According to MACE-MPA-0 (machine-learned potential), CuAu-ordered AlGaAs$_{2}$ has a bulk elastic modulus of 74 GPa.
At the PBE level, orthorhombic TiPN$_{3}$ [Amm2, #38] shows a bulk elastic modulus of 175 GPa.
At the PBEsol level, orthorhombic Zn$_{4}$SeS$_{2}$Te [Amm2, #38] shows a bulk elastic modulus of 66 GPa.
According to PBEsol+D3(BJ), monoclinic CdZnCl$_{4}$ [C2/m, #12] has a bulk elastic modulus of 33 GPa.
At the PET-OMat-S (machine-learned potential) level, orthorhombic MgPtMnO$_{4}$ [Imma, #74] shows a bulk elastic modulus of 131 GPa.
According to PBEsol, orthorhombic PdAuSn$_{8}$ [C222, #21] has a bulk elastic modulus of 65 GPa.
According to SevenNet-l3i5 (machine-learned potential), MnFe3Co4P4 [Pm] has a bulk elastic modulus of 144 GPa.
According to MACE-MPA-0 (machine-learned potential), hexagonal HfZrN$_{2}$ [P$\bar{6}$m2, #187] has a bulk elastic modulus of 249 GPa.
At the PET-OMat-S (machine-learned potential) level, trigonal Hf$_{3}$ZrMn$_{8}$ [P3m1, #156] shows a bulk elastic modulus of 152 GPa.
According to PET-MAD-S 1.6+D3(BJ) (machine-learned potential), monoclinic In$_{3}$Se$_{2}$S [Cm, #8] has a bulk elastic modulus of 31 GPa.
According to PBEsol, rhombohedral In$_{3}$GaAlP$_{5}$ [R3m, #160] has a bulk elastic modulus of 73 GPa.
According to PET-OMat-S (machine-learned potential), orthorhombic Sc$_{3}$Al$_{2}$N$_{5}$ [Immm, #71] has a bulk elastic modulus of 206 GPa.
According to PBE, In3PAs2 [Imm2] has a bulk elastic modulus of 52 GPa.
According to PBEsol, Ba3SrBi2 [Immm] has a bulk elastic modulus of 28 GPa.
At the SevenNet-l3i5 (machine-learned potential) level, triclinic Ca$_{4}$Zr$_{4}$S$_{11}$O [P1, #1] shows a bulk elastic modulus of 64 GPa.
According to PBE, 3C-silicon carbide has a bulk elastic modulus of 214 GPa. Experiment gives SiC (F-43m) a bulk modulus of 225 GPa (cubic).
At the PET-MAD-S 1.6 (machine-learned potential) level, TiNbC [P3m1] (remark: doubtful: the cell is unstable against strain in DFT) shows a bulk elastic modulus of 166 GPa.
According to PBEsol, cubic VFeBi [F$\bar{4}$3m, #216] has a bulk elastic modulus of 156 GPa.
At the PET-MAD-S 1.6 (machine-learned potential) level, Cd4Se3S [P-43m] shows a bulk elastic modulus of 51 GPa.
According to EAM (force field), orthorhombic CoNi$_{2}$Cu [Pmm2, #25] has a bulk elastic modulus of 168 GPa.
At the PBEsol level, Fe3Ag [Pm-3m] shows a bulk elastic modulus of 180 GPa.
At the MACE-MPA-0 (machine-learned potential) level, KNaLi6Pb2O8 [P1] shows a bulk elastic modulus of 60 GPa.
According to PBEsol, CoAgCu2 [Pmm2] has a bulk elastic modulus of 157 GPa.
According to PET-OMat-S (machine-learned potential), trigonal In$_{4}$GaAlN$_{6}$ [P3m1, #156] has a bulk elastic modulus of 133 GPa.
According to PET-MAD-S 1.6 (machine-learned potential), C40 tantalum digermanide has a bulk elastic modulus of 140 GPa.
According to PBEsol, hexagonal Na$_{3}$Ba$_{3}$BiP$_{2}$ [P$\bar{6}$, #174] has a bulk elastic modulus of 32 GPa.
At the MACE-MPA-0+D3(BJ) (machine-learned potential) level, triclinic CdIn$_{2}$SeS$_{3}$ [P1, #1] shows a bulk elastic modulus of 37 GPa.
According to MACE-MPA-0 (machine-learned potential), WPtPd [Imm2] has a bulk elastic modulus of 296 GPa.
At the PBE level, TiSiC2 [P3m1] shows a bulk elastic modulus of 179 GPa.
At the PBE level, tetragonal Sn$_{2}$AsP [P4/mmm, #123] shows a bulk elastic modulus of 68 GPa.
According to PET-OMat-S (machine-learned potential), monoclinic Li$_{4}$Ga$_{4}$Al$_{2}$SnGe [Cm, #8] has a bulk elastic modulus of 44 GPa.
At the GFN1-xTB (tight binding) level, trigonal Sn$_{2}$GeSi [P3m1, #156] shows a bulk elastic modulus of 56 GPa.